Calculated properties

| Formula | Method | Result |
|---|---|---|
| adatom of vanadium on free-standing monolayer 2H-WS2 | HSE06 hybrid DFT | preferred charge state when the Fermi level lies at the middle of the band gap 1 e; highest stable charge state 1 e; most negative stable charge state 0.00 e |
| Nb on Mo's site beside F on S's site in free-standing monolayer 2H-MoS2 | HSE06 hybrid DFT | preferred charge state when the Fermi level lies at the middle of the band gap 0.00 e; highest stable charge state 0.00 e; most negative stable charge state -1 e |
| an adatom of In on free-standing monolayer 1T-ZrS2 | rev-vdW-DF2 | preferred charge state when the Fermi level lies at the middle of the band gap 1 e |
| adsorbed Au atom on free-standing monolayer 2H-WSe2 under 2% biaxial compressive strain | r2SCAN+rVV10 | preferred charge state when the Fermi level lies at the middle of the band gap 0.00 e |
| indium adatom on free-standing single-layer 1T-HfSe2 | r2SCAN+rVV10 | preferred charge state when the Fermi level lies at the middle of the band gap 1 e |
| Cl on N's site beside a vacancy of N in free-standing monolayer h-BN | dielectric-dependent range-separated hybrid r2SCAN | preferred charge state when the Fermi level lies at the middle of the band gap 0.00 e; highest stable charge state 1 e; most negative stable charge state -1 e |
| an adatom of F on free-standing monolayer SnSe (puckered) | dielectric-dependent range-separated hybrid r2SCAN | preferred charge state when the Fermi level lies at the middle of the band gap -1 e; highest stable charge state 1 e; most negative stable charge state -1 e |
| Te on S's site in free-standing monolayer MoSSe (Janus 2H) | dielectric-dependent range-separated hybrid r2SCAN | preferred charge state when the Fermi level lies at the middle of the band gap 0.00 e; only stable charge state 0.00 e |
| an adatom of Fe on free-standing monolayer 2H-MoTe2 | rev-vdW-DF2 | preferred charge state when the Fermi level lies at the middle of the band gap 0.00 e |
| monolayer penta-PdSe2 (free-standing) containing Os_Pd | rev-vdW-DF2 | preferred charge state when the Fermi level lies at the middle of the band gap 0.00 e |
| interstitial B inside the layer in free-standing monolayer 1T-PtSe2 | r2SCAN+rVV10 | preferred charge state when the Fermi level lies at the middle of the band gap 0.00 e |
| C on Se's site beside a vacancy of Se across the layer in free-standing monolayer 2H-MoSe2 | rev-vdW-DF2 | preferred charge state when the Fermi level lies at the middle of the band gap 0.00 e |